Calculated properties

InGa₂AlSb₄ in P1, P1 order with 80% unlike pairs / PBE+D3(BJ) (remark: doubtful: it includes the strain energy of another functional's geometry) / energy relative to the Cm order: -1.183 meV/atom